Calculated properties

r²SCAN+rVV10 shifted to the HSE06 gap run on Bi4Po2O9Br2 (#99) finished: long-wavelength index of refraction = 2.41, electronic part of the relative permittivity (εel) = 5.82, refractive index n (λ = 589 nm) = 2.52, double refraction at long wavelengths = 0.134, optical birefringence at 589 nm = 0.151, Abbe coefficient = 18
r²SCAN+rVV10 shifted to the HSE06 gap run on Tl3NbS4 (#217) finished: long-wavelength index of refraction = 2.66, electronic part of the relative permittivity (εel) = 7.05, refractive index n (λ = 589 nm) = 2.89, Abbe coefficient = 8.7, energy at which direct absorption first reaches 1 per micrometre = 3.13 eV, calculated onset–gap separation (E_onset − E_gap) = 0.00 eV
r²SCAN shifted to the HSE06 gap+SOC run on AuInI4 (#82) finished: long-wavelength index of refraction = 2.29, electronic part of the relative permittivity (εel) = 5.25, refractive index n (λ = 589 nm) = 2.56, double refraction at long wavelengths = 0.001, optical birefringence at 589 nm = 0.036, energy at which direct absorption first reaches 1 per micrometre = 2.16 eV
r²SCAN shifted to the HSE06 gap run on LiLa2PuS5 (#36) finished: long-wavelength index of refraction = 2.53, electronic part of the relative permittivity (εel) = 6.38, refractive index n (λ = 589 nm) = 2.74, double refraction at long wavelengths = 0.034, optical birefringence at 589 nm = 0.287, energy at which direct absorption first reaches 1 per micrometre = 1.83 eV
r²SCAN+rVV10 shifted to the HSE06 gap run on Cs2RhBr2F4 (I4/mmm) finished: long-wavelength index of refraction = 1.89, electronic part of the relative permittivity (εel) = 3.58, refractive index n (λ = 589 nm) = 1.98, double refraction at long wavelengths = 0.446, optical birefringence at 589 nm = 0.613, energy at which direct absorption first reaches 1 per micrometre = 3.37 eV
r²SCAN shifted to the HSE06 gap run on K2UPuN4 (#10) finished: long-wavelength index of refraction = 2.62, electronic part of the relative permittivity (εel) = 6.87, refractive index n (λ = 589 nm) = 3.28, double refraction at long wavelengths = 0.676, optical birefringence at 589 nm = 1.513, energy at which direct absorption first reaches 1 per micrometre = 1.96 eV
r²SCAN+rVV10 shifted to the HSE06 gap run on Fr2LuAgBr6 (#225) finished: long-wavelength index of refraction = 1.89, electronic part of the relative permittivity (εel) = 3.56, refractive index n (λ = 589 nm) = 1.93, Abbe coefficient = 29, energy at which direct absorption first reaches 1 per micrometre = 4.77 eV, calculated onset–gap separation (E_onset − E_gap) = 0.44 eV
r²SCAN+U shifted to the HSE06 gap run on MgV2O2(PO4)2 (#1) finished: long-wavelength index of refraction = 1.92, electronic part of the relative permittivity (εel) = 3.69, refractive index n (λ = 589 nm) = 1.99, double refraction at long wavelengths = 0.285, optical birefringence at 589 nm = 0.343, energy at which direct absorption first reaches 1 per micrometre = 2.64 eV
r²SCAN shifted to the HSE06 gap run on LiTiON (#59) finished: long-wavelength index of refraction = 2.70, electronic part of the relative permittivity (εel) = 7.28, refractive index n (λ = 589 nm) = 2.97, double refraction at long wavelengths = 0.560, optical birefringence at 589 nm = 0.814, energy at which direct absorption first reaches 1 per micrometre = 2.40 eV
r²SCAN+rVV10 shifted to the HSE06 gap run on C9H12N2O6 (#1) finished: long-wavelength index of refraction = 1.69, electronic part of the relative permittivity (εel) = 2.84, refractive index n (λ = 589 nm) = 1.71, double refraction at long wavelengths = 0.233, optical birefringence at 589 nm = 0.258, Abbe coefficient = 33
r²SCAN+rVV10 shifted to the HSE06 gap run on K2AgAsCl6 (#148) finished: long-wavelength index of refraction = 2.10, electronic part of the relative permittivity (εel) = 4.41, refractive index n (λ = 589 nm) = 2.24, double refraction at long wavelengths = 0.011, optical birefringence at 589 nm = 0.000, energy at which direct absorption first reaches 1 per micrometre = 3.38 eV
r²SCAN shifted to the HSE06 gap run on BaUSi2O8 (#63) finished: long-wavelength index of refraction = 1.73, electronic part of the relative permittivity (εel) = 2.99, refractive index n (λ = 589 nm) = 1.75, double refraction at long wavelengths = 0.093, optical birefringence at 589 nm = 0.092, Abbe coefficient = 48
r²SCAN shifted to the HSE06 gap run on Cs4TeO5 (#79) finished: long-wavelength index of refraction = 1.75, electronic part of the relative permittivity (εel) = 3.07, refractive index n (λ = 589 nm) = 1.78, double refraction at long wavelengths = 0.065, optical birefringence at 589 nm = 0.075, Abbe coefficient = 33
r²SCAN+rVV10 shifted to the HSE06 gap run on BaSrMgP2 (Cmc21) finished: long-wavelength index of refraction = 2.69, electronic part of the relative permittivity (εel) = 7.24, refractive index n (λ = 589 nm) = 3.12, double refraction at long wavelengths = 0.026, optical birefringence at 589 nm = 0.051, energy at which direct absorption first reaches 1 per micrometre = 1.94 eV
r²SCAN+U shifted to the HSE06 gap run on ZnCr2O6 (#12) finished: long-wavelength index of refraction = 2.26, electronic part of the relative permittivity (εel) = 5.10, refractive index n (λ = 589 nm) = 2.41, double refraction at long wavelengths = 0.189, optical birefringence at 589 nm = 0.226, energy at which direct absorption first reaches 1 per micrometre = 2.87 eV
r²SCAN+rVV10 shifted to the HSE06 gap run on C28H34Cl4Cu2N4O2 (#1) finished: long-wavelength index of refraction = 1.80, electronic part of the relative permittivity (εel) = 3.24, refractive index n (λ = 589 nm) = 1.87, double refraction at long wavelengths = 0.403, optical birefringence at 589 nm = 0.508, Abbe coefficient = 12
r²SCAN shifted to the HSE06 gap run on Sn2GeSi (#122) finished: long-wavelength index of refraction = 4.00, electronic part of the relative permittivity (εel) = 16.0, refractive index n (λ = 589 nm) = 4.76, double refraction at long wavelengths = 0.004, optical birefringence at 589 nm = 0.161, energy at which direct absorption first reaches 1 per micrometre = 0.71 eV
r²SCAN+rVV10 shifted to the HSE06 gap run on C8H17ClF2N3O2P (P-1) finished: long-wavelength index of refraction = 1.57, electronic part of the relative permittivity (εel) = 2.47, refractive index n (λ = 589 nm) = 1.58, double refraction at long wavelengths = 0.057, optical birefringence at 589 nm = 0.061, Abbe coefficient = 61
r²SCAN shifted to the HSE06 gap run on MgP4O11 (#14) finished: long-wavelength index of refraction = 1.54, electronic part of the relative permittivity (εel) = 2.38, refractive index n (λ = 589 nm) = 1.55, double refraction at long wavelengths = 0.035, optical birefringence at 589 nm = 0.036, Abbe coefficient = 84
r²SCAN+rVV10 shifted to the HSE06 gap run on CaCd2Cl6 (#146) finished: long-wavelength index of refraction = 1.79, electronic part of the relative permittivity (εel) = 3.20, refractive index n (λ = 589 nm) = 1.82, double refraction at long wavelengths = 0.002, optical birefringence at 589 nm = 0.002, Abbe coefficient = 37
r²SCAN shifted to the HSE06 gap run on Ca2HfZrN4 (P2/m) finished: long-wavelength index of refraction = 2.76, electronic part of the relative permittivity (εel) = 7.64, refractive index n (λ = 589 nm) = 3.37, double refraction at long wavelengths = 0.157, optical birefringence at 589 nm = 0.194, energy at which direct absorption first reaches 1 per micrometre = 2.12 eV
r²SCAN+U shifted to the HSE06 gap run on double perovskite Sr2CrTaO6 finished: long-wavelength index of refraction = 2.09, electronic part of the relative permittivity (εel) = 4.35, refractive index n (λ = 589 nm) = 2.14, Abbe coefficient = 31, energy at which direct absorption first reaches 1 per micrometre = 4.89 eV, calculated onset–gap separation (E_onset − E_gap) = 1.09 eV
r²SCAN shifted to the HSE06 gap run on NaAg5Cl6 (#12) finished: long-wavelength index of refraction = 1.98, electronic part of the relative permittivity (εel) = 3.92, refractive index n (λ = 589 nm) = 2.03, double refraction at long wavelengths = 0.001, optical birefringence at 589 nm = 0.002, Abbe coefficient = 27
r²SCAN+rVV10 shifted to the HSE06 gap run on KLi2BiCl6 (R-3) finished: long-wavelength index of refraction = 1.78, electronic part of the relative permittivity (εel) = 3.18, refractive index n (λ = 589 nm) = 1.83, double refraction at long wavelengths = 0.047, optical birefringence at 589 nm = 0.053, Abbe coefficient = 24
r²SCAN+rVV10 shifted to the HSE06 gap run on C10H6O2N2F6 (#2) finished: long-wavelength index of refraction = 1.72, electronic part of the relative permittivity (εel) = 2.95, refractive index n (λ = 589 nm) = 1.77, double refraction at long wavelengths = 0.428, optical birefringence at 589 nm = 0.514, Abbe coefficient = 17
r²SCAN shifted to the HSE06 gap run on Cs8HfMo6O24 (#12) finished: long-wavelength index of refraction = 1.82, electronic part of the relative permittivity (εel) = 3.30, refractive index n (λ = 589 nm) = 1.85, double refraction at long wavelengths = 0.026, optical birefringence at 589 nm = 0.028, Abbe coefficient = 35
r²SCAN shifted to the HSE06 gap+SOC run on RbLaPo2 (#166) finished: long-wavelength index of refraction = 2.62, electronic part of the relative permittivity (εel) = 6.89, refractive index n (λ = 589 nm) = 3.51, double refraction at long wavelengths = 0.214, optical birefringence at 589 nm = 0.728, energy at which direct absorption first reaches 1 per micrometre = 1.98 eV
r²SCAN+rVV10 shifted to the HSE06 gap run on orthorhombic CsPbCl3 (#62) finished: long-wavelength index of refraction = 1.91, electronic part of the relative permittivity (εel) = 3.63, refractive index n (λ = 589 nm) = 1.98, double refraction at long wavelengths = 0.023, optical birefringence at 589 nm = 0.031, Abbe coefficient = 14
r²SCAN shifted to the HSE06 gap run on LiNbTeO6 (#146) finished: long-wavelength index of refraction = 2.09, electronic part of the relative permittivity (εel) = 4.38, refractive index n (λ = 589 nm) = 2.16, double refraction at long wavelengths = 0.010, optical birefringence at 589 nm = 0.013, Abbe coefficient = 24
r²SCAN+rVV10 shifted to the HSE06 gap run on C8H5ClN2O6 (#2) finished: long-wavelength index of refraction = 1.79, electronic part of the relative permittivity (εel) = 3.22, refractive index n (λ = 589 nm) = 1.85, double refraction at long wavelengths = 0.334, optical birefringence at 589 nm = 0.381, Abbe coefficient = 19
r²SCAN shifted to the HSE06 gap run on NaAgZrSe3 (#11) finished: long-wavelength index of refraction = 2.82, electronic part of the relative permittivity (εel) = 7.97, refractive index n (λ = 589 nm) = 3.41, double refraction at long wavelengths = 0.260, optical birefringence at 589 nm = 0.619, energy at which direct absorption first reaches 1 per micrometre = 1.68 eV
r²SCAN+rVV10 shifted to the HSE06 gap run on MgPtF6 (#12) finished: long-wavelength index of refraction = 1.63, electronic part of the relative permittivity (εel) = 2.67, refractive index n (λ = 589 nm) = 1.65, double refraction at long wavelengths = 0.095, optical birefringence at 589 nm = 0.101, Abbe coefficient = 46